Computed values

With SCAN+rVV10, we obtain for Mn at the Ru position in half-Heusler VRuSb [F-43m] (1 out of 8) (remark: doubtful) a substitutional energy of 1.07 eV.
With DFT (r2SCAN), we obtain for W at the Cr position in copper chromium selenide Cu4CrSe4 [I-42m] (1 out of 4) (remark: doubtful: it includes the strain energy of another functional's geometry) a substitutional energy of 1.03 eV.
With DFT-PBEsol, we obtain for Zn substituting for Ag in PtAg3 [Pm-3m] (1 in 24) a substitutional energy of -0.88 eV.
Calculations on Ru at the Ga position in chalcopyrite AgGaS2 (1 out of 10) with DFT-PBEsol yield a substitutional energy of 2.86 eV.
With DFT (r2SCAN), we obtain for Sb at the Sn position (site 1 of 2) in magnesium tin zinc oxide Mg3Sn2ZnO6 [Pm] (1 out of 4) (remark: doubtful: it includes the strain energy of another functional's geometry) a substitutional energy of 1.60 eV.
With DFT-PBEsol, we obtain for P at the As position (4-fold site) in potassium cadmium zinc arsenide KCd2Zn2As3 [R-3m] (1 out of 12) a substitutional energy of -0.04 eV.
Calculations on Sn at the Ga position in intermetallic Sc4RuCu2Ga [R-3m] (1 out of 4) with PET-OMAD-S (machine-learned potential) yield a substitutional energy of -0.03 eV.
Calculations on Al at the As position (site 2 of 2) in La6GeAs3S2 [P-1] (1 out of 9) with SG4 (remark: doubtful: it includes the strain energy of another functional's geometry) yield a substitutional energy of 3.71 eV.
Calculations on Sn at the Al position in hafnium aluminum carbide HfAlC2 [P4/mmm] (1 out of 8) with PBEsol+SOC yield a substitutional energy of 1.58 eV.
Calculations on Si substituting for Ge in Y4Ge2N [I4/mmm] (1 in 10) with DFT (r2SCAN) yield a substitutional energy of 0.40 eV.
Calculations on In at the Ge position (next to 2 Ni, 2 Pt and 6 Ti) in titanium platinum nickel germanide Ti3Pt2NiGe3 [Imm2] (1 out of 12) with DFT-PBEsol yield a substitutional energy of 1.54 eV.
With TM, we obtain for Nb at the Hf position in AlB2-type HfB2 (1 out of 8) a substitutional energy of 0.86 eV.
With PET-OMat-S (machine-learned potential), we obtain for Gd substituting for Sr in SrCuO2 [Cmcm] (1 in 8) a substitutional energy of -1.50 eV.
With r2SCAN+rVV10+SOC, we obtain for Sb at the Se position (site 2 of 4) in lead cadmium selenide PbCd5Se6 [R3] (1 out of 24) (remark: doubtful: it includes the strain energy of another functional's geometry) a substitutional energy of 2.03 eV.
With PET-MAD-S 1.6 (machine-learned potential), we obtain for Ca at the Bi position in tetragonal zircon BiVO4 (1 out of 6) a substitutional energy of -3.62 eV.
With MS-PBEl, we obtain for Sn substituting for Al (next to 12 Al) in NiAl7 [Fm-3m] (1 in 28) (remark: doubtful: it includes the strain energy of another functional's geometry) a substitutional energy of 1.13 eV.